crystal & symmetry & system & functional & remark & result \\
\hline
monoclinic HfO₂ & P2₁/c & oxygen self-interstitial & DD-RSH-CAM & - & (+/2+) double donor level above the valence band 1.52 eV; (+/2+) double donor level below the conduction band 5.34 eV; (0/+) donor level above the valence band 1.75 eV; (0/+) donor level below the conduction band 5.12 eV; (2-/0) transition level above the valence band 3.26 eV; (2-/0) transition level below the conduction band 3.61 eV \\
CuHg2BS4 & I-4 & Hg vacancy, site 2c at 0 0.5 0.25 & r²SCAN with HSE06 band edges & - & (2-/2+) transition level above the valence band 0.23 eV; (2-/2+) transition level below the conduction band 1.02 eV \\
Ca₃AlN₃ & P2₁/c & calcium on the aluminum site & DFT-HSE06 & - & (2+/3+) triple donor level above the valence band 0.42 eV; (2+/3+) triple donor level below the conduction band 3.22 eV; (-/0) acceptor level above the valence band 0.65 eV; (-/0) acceptor level below the conduction band 2.99 eV \\
SrZr(PO4)2 & P-1 & Al on Zr's site & DFT-HSE06 & further charges may be stable & (-/0) acceptor level above the valence band 0.94 eV; (-/0) acceptor level below the conduction band 5.15 eV \\
Zn₂SiO₄-III & - & oxygen vacancy, Wyckoff position 4c at (0.39, 0.25, 0.86) & DFT-HSE06 & further charges may be stable & (0/2+) transition level above the valence band 2.23 eV; (0/2+) transition level below the conduction band 2.47 eV \\
AgMg₂InSe₄ & Cm & aluminum on the magnesium site, Wyckoff position 2a (0.74, 0, 0.09) & DFT-HSE06 & - & (0/+) donor level above the valence band 1.13 eV; (0/+) donor level below the conduction band 0.03 eV \\
orthorhombic ZnSb & Pbca & interstitial H & r²SCAN with HSE06 band edges & - & (-/+) transition level above the valence band 0.17 eV; (-/+) transition level below the conduction band 0.45 eV \\
BaZnPF & P4/nmm & zinc vacancy & DD-RSH-CAM & further charges may be stable & (0/3+) transition level above the valence band 0.42 eV; (0/3+) transition level below the conduction band 1.32 eV; (2-/0) transition level above the valence band 0.53 eV; (2-/0) transition level below the conduction band 1.22 eV \\